We ran r2SCAN meta-GGA on the Ba-Sr-Cu compound BaSr2Cu2 [P4/mbm] and found that its average net Bader charge per Ba atom is 0.44 e, its average net Bader charge per Sr atom is 1.14 e and its average net Bader charge per Cu atom is -1.36 e.

We ran r2SCAN meta-GGA on epsilon-Cu3Sb and found that its density of states at the Fermi level is 0.26 per eV per atom.

When Pd2ZnAl4 [P4/mmm] is calculated with r2SCAN meta-GGA, the ρλ product along the least favorable axis is 14.3 ×10⁻¹⁶ Ω m².

When the Mössbauer signal from 119Sn nuclei in Ba2SnP2 (barium tin phosphide) [P21/c] is calculated with r2SCAN+rVV10, the isomeric shift of Sn referred to CaSnO3 or SnO2 is 2.06 mm/s, the QS(Sn) is -1.77 mm/s, the EFG tensor eigenvalue V_zz for Sn is 20.5 ×10²¹ V/m² and the Sn quadrupolar asymmetry parameter η_Q is 0.50.

When ZrNb5C4 (zirconium niobium carbide) [C2/m] is calculated with r2SCAN meta-GGA, the ρλ product along the least favorable axis is 28.9 ×10⁻¹⁶ Ω m².

We ran r2SCAN meta-GGA on the Mg-Zr-Ru compound MgZr5Ru4 [P4/mmm] and found that its density of states at the Fermi level is 0.26 per eV per atom.

When BaCuCrS3 (barium copper chromium sulfide) [P21/m] is calculated with r2SCAN shifted to the HSE06 gap, the theoretical absorption edge offset above E_g is 0.15 eV, the lowest photon energy with direct absorption coefficient α_dir ≥ 10 μm⁻¹ is 2.52 eV, the optical absorption coefficient for vertical transitions at a wavelength of 589 nm is 2.9 per μm and the theoretical maximum power conversion efficiency of a 0.5 μm thick solar cell from direct absorption is 25.0 %.

We ran r2SCAN meta-GGA on the Pt-In-Sn compound Pt2InSn [P-6m2] and found that its volume-normalized absorption cross section of a small nanosphere in water (400–700 nm) is 18 μm²/μm³ and its volume-normalized absorption cross section of a small nanosphere in water (700–1350 nm) is 7.2 μm²/μm³.